Ag4BaSr2 (Immm) by PET-OMat-S (machine-learned potential) -> formation energy -0.3 eV per atom
Bi3LuMo4N12 (C2) by B3PW91 -> calculated electronic band gap 2.2 eV
Ag2MgS4Sn (P-42m) by r²SCAN -> formation energy -0.7 eV per atom
In4IrSc5 (P4/mmm), (001) in-plane biaxial strain of -0.5% by PBEsol -> D(E) averaged from about 0.2 eV below to about 0.2 eV above EF 0.862 states/eV per atom, strain energy Es 0.416 meV/atom, average in-plane stress (tensile positive) -0.343 GPa